First-principles data

| Formula | Symmetry | Case | Functional | Remark | Result |
|---|---|---|---|---|---|
| gas-phase electron–Si2HCl5 collision process yielding the Si(SiCl3)Cl2⁺ fragment ion, a neutral H atom and 2 free electrons | - | parent molecule: pentachlorodisilane | PBE0-D3(BJ)//ωB97X-D3(BJ) | not checked against measurements | thermochemical threshold at 0 K 11.14 eV |
| gaseous NH2 | - | name: amino radical | binary-encounter-Bethe (BEB) theory on Hartree-Fock orbitals with an ωB97M-V threshold | not checked against measurements | Maxwellian electron-impact ionization rate coefficient at Te = 2 eV 2.2e-17 m³/s; Maxwellian electron-impact ionization rate coefficient at Te = 3 eV 2.6e-16 m³/s; Maxwellian electron-impact ionization rate coefficient at Te = 5 eV 2.2e-15 m³/s; Maxwellian electron-impact ionization rate coefficient at Te = 10 eV 1.4e-14 m³/s |
| Sr2Rh | Fm-3m, cubic | after r2SCAN structural relaxation | HSE | the lattice has imaginary phonons at 295 K in one or more functionals | mean Fermi velocity vF 4.44 ×10⁵ m/s |
| reaction Ti(CH3CH(CH2)CH3)F3* + H* → TiF3* + CH3CH(CH3)CH3* on Al-terminated γ-TiAl(110) | - | - | rev-vdW-DF2 | a much lower path may exist | TS Ti···C distance (bond cleavage) 2.25 Å; length of the forming C-H bond in the transition state 1.58 Å; magnitude of the TS imaginary frequency with the slab atoms held fixed 772 cm^-1; Q_ads^TS (Bader, net) -1.80 e; zero-point energy correction to the forward activation energy -0.04 eV |
| single Ti dopant replacing a host atom 3.0 Å under the Mo(100) surface | - | - | RPBE on rescaled rev-vdW-DF2 geometries | the same calculation in rev-vdW-DF2 missed its lab check on pure metals | Ti_Mo defect formation energy with chemical potentials from solid Ti and solid Mo -0.84 eV; E_seg (vs. equivalent site 4.6 Å deep, negative when this site is preferred) -0.33 eV |
| amorphous SiO2 with 4.1 OH per nm² | - | etch step (*O)3Si(OH) + H2O(g) + H2O(g) → (*O)2Si(OH)2 + *OH + H2O(g) (H2O breaking the Si-O back bond, with a second H2O as the proton's relay), at the Si that starts bonded to O at 1.60, O at 1.63, O at 1.64 and O at 1.64 Å, whose 1.64 Å bond breaks, 1.45 nm² cell | RPBE//r2SCAN+rVV10 | r2SCAN+rVV10 missed its lab check on barriers; a higher saddle may lie on the way; one patch of a glass that a learned potential made; one site of one small amorphous model; the surface is metastable, as it has a lower form | activation energy Ea with respect to the adsorbed reactant state 1.62 eV; barrier height relative to the separated reactants 0.98 eV; activation energy of the reverse reaction starting from the adsorbed products 1.01 eV |
| cubic yttrium sesquioxide | Ia-3, cubic | B_{O} center | r2SCAN with HSE06 band edges | the host's gap may be too narrow | (0/1−) level relative to the valence band maximum 4.42 eV; (0/1−) level's depth below the conduction band minimum 1.23 eV |
| interstitial H in amorphous In-Ga oxide (In:Ga = 3:1) | - | 180-atom sample no. 5, Fermi level at the conduction band minimum, against ½H2 | HSE | a learned potential made the glass; the activation energy is too high, to judge by measurements | E_form,min + E_mig (long-range), charge +1 0.13 eV |
| carborundum | P63mc, hexagonal | Al on Si's site at the C core of the basal 30° Shockley partial, 4H polytype, Burgers vector 1/3⟨1-100⟩, line along ⟨11-20⟩, glide plane (0001), core structure: glide set, with its core atoms paired along the line, one defect per 12.3 Å of line | HSE06 on r2SCAN geometries | the same calculation in r2SCAN missed its lab check in Si | segregation energy to the dislocation with EF at VBM + 0.46 eV, sign chosen so that positive means attraction 0.52 eV; segregation energy to the dislocation with EF at VBM + 2.39 eV, sign chosen so that positive means attraction 0.38 eV |
| aqueous cleavage of the Si-O bond of Si(OSiH3)F2-OSiH3 (a cluster model of SiO2) by water (helped by acetic acid) | - | 3 additional explicit water molecules, 1 M etchant, associative mechanism | ωB97M-V/SMD//B3LYP-D4 | this method missed its lab check | overall free-energy barrier ΔG‡ (25 °C, largest climb from the reactants or any earlier minimum) 46.5 kJ mol⁻¹; log₁₀(k_TST/s⁻¹) per bond (25 °C, [etchant] = 1 M) 4.6; log10 of the bimolecular Eyring rate constant per bond (L mol⁻¹ s⁻¹, 25 °C, dilute limit) 4.6 |
| gaseous SnH2(tBu)⁻ | - | singlet, anion of: (tert-butyl)dihydridotin | ωB97X-D3(BJ) | - | Sn–H interatomic distance (central atom to ligand) 1.798 Å; Sn–C interatomic distance (central atom to ligand) 2.252 Å; angle between the Sn–C and Sn–H bonds 94 degrees; ∠H–Sn–H 93 degrees |
| bare Ru(0001) | - | dichlorobis(cyclopentadienyl)hafnium adsorbed, 1.01 nm² cell | transition-state theory on optB88-vdW//r2SCAN+rVV10 | not checked against measurements | kB T² d ln k_des/dT for molecular desorption at 250 °C 1.55 eV; common logarithm of k_des in s⁻¹ for the molecularly adsorbed species leaving intact at 150 °C -0.3; common logarithm of k_des in s⁻¹ for the molecularly adsorbed species leaving intact at 250 °C 3.3; common logarithm of k_des in s⁻¹ for the molecularly adsorbed species leaving intact at 350 °C 5.6; common logarithm of k_des in s⁻¹ for the molecularly adsorbed species leaving intact at 450 °C 7.3 |